Calculated properties

DFT (PBEsol) gives MnFe6Pt (space group P4/mmm) (-0.5% uniaxial strain along [110]) an average transverse strain of 0.172 %.
PBE+D3(BJ) predicts that trigonal TiSnNbS6 (titanium tin niobium sulfide) (space group P3m1) (uniaxial strain ε = +2% along [11-20]) has an average transverse strain of -0.425 %.
DFT (PBEsol) predicts that K2NiF4-type Sr2ZrO4 (uniaxial strain ε = -1.6% along [001]) has an average transverse strain of 0.398 %.
DFT (PBE) gives NiAs-type MoN (uniaxial strain ε = -4.5% along [0001]) an average transverse strain of 1.445 %.
DFT (PBEsol) predicts that trigonal In2GaSb3 (indium gallium antimonide) (space group P3m1) (uniaxial strain ε = -3% along [0001]) has an average transverse strain of 0.784 %.
DFT (PBE) predicts that tetragonal Ba3HfTi2O9 (barium hafnium titanium oxide) (space group P4/mmm) (uniaxial strain ε = +2% along [001]) has an average transverse strain of -0.465 %.
DFT (PBEsol) gives rhombohedral TiSiC2 (space group R3m) (uniaxial strain ε = -0.8% along [11-20]) an average transverse strain of 0.190 %.
DFT (r2SCAN) predicts that trigonal Zn2SeTe (space group P3m1) (uniaxial strain ε = -3.6% along [0001]) has an average transverse strain of 0.890 %.
PBE+D3(BJ) gives Mo2SeTe3 (space group P3m1) (-1% uniaxial strain along [11-20]) an average transverse strain of 0.191 %.
DFT (PBEsol) predicts that tetragonal intermetallic AgAuSn (space group I4/mmm) (uniaxial strain ε = +1.5% along [110]) has an average transverse strain of -0.430 %.
DFT (PBEsol) gives tetragonal HfZr3O8 (hafnium zirconium oxide) (space group I-42m) (uniaxial strain ε = -1% along [110]) an average transverse strain of 0.345 %.
DFT (PBEsol) gives Li3Fe3TeO8 (space group R-3m) (+1.6% uniaxial strain along [0001]) an average transverse strain of -0.182 %.
DFT (PBE) gives tetragonal Ga3Al2As3Sb2 (space group I-4m2) (uniaxial strain ε = -0.75% along [110]) an average transverse strain of 0.232 %.
DFT (PBE) gives beta1-NiZn (uniaxial strain ε = +1% along [110]) an average transverse strain of -0.377 %.
DFT (r2SCAN) predicts that rhombohedral intermetallic Th2Sn3Bi3 (space group R-3m) (uniaxial strain ε = +3% along [0001]) has an average transverse strain of -0.904 %.
DFT (PBEsol) gives GaAlP2 (space group P3m1) (-1% uniaxial strain along [1-100]) an average transverse strain of 0.243 %.
DFT (PBEsol) gives rhombohedral intermetallic NiAgCu4Al2 (space group R3m) (uniaxial strain ε = -1.6% along [11-20]) an average transverse strain of 0.869 %.
DFT (PBEsol) predicts that trigonal Ge3Si (space group P3m1) (uniaxial strain ε = -1.2% along [1-100]) has an average transverse strain of 0.240 %.
DFT (PBE) gives kesterite-type Cu2ZnSnS4 (uniaxial strain ε = +1.6% along [001]) an average transverse strain of -0.598 %.
DFT (PBEsol) gives YNbN2S (space group P-6m2) (+1% uniaxial strain along [0001]) an average transverse strain of -0.249 %.
DFT (PBEsol) predicts that tetragonal Mg2ZnCdO4 (magnesium zinc cadmium oxide) (space group P-4m2) (uniaxial strain ε = +2% along [110]) has an average transverse strain of -0.862 %.
DFT (PBEsol) gives trigonal HfTa2C3 (hafnium tantalum carbide) (space group P-3m1) (uniaxial strain ε = -0.5% along [1-100]) an average transverse strain of 0.121 %.
DFT (PBEsol) gives tetragonal K3Cl2Br (space group I4/mmm) (uniaxial strain ε = +2% along [110]) an average transverse strain of -0.233 %.
DFT (PBEsol) predicts that rhombohedral CuMgSe2 (copper magnesium selenide) (space group R3m) (uniaxial strain ε = +2% along [0001]) has an average transverse strain of -0.726 %.